Compound & Symmetry & Method & V/N [Å³/atom] \\
\hline
As$_{4}$Sr & #92 & r2SCAN & 30 \\
Cl$_{2}$FeGaO$_{2}$ & #4 & r²SCAN+U+rVV10 & 20 \\
FeO$_{6}$SnSr$_{2}$ & #123 & r²SCAN+U & 12 \\
Ca$_{3}$Li$_{4}$O$_{5}$ & #166 & r2SCAN & 11 \\